Computed values

monoclinic CNa₂O₃, (010)-plane biaxial strain: +2% by DFT (PBE) => energy difference ΔE with respect to the unstrained lattice 1.724 meV/atom, half-trace of the in-plane stress tensor (compression negative) 1.358 GPa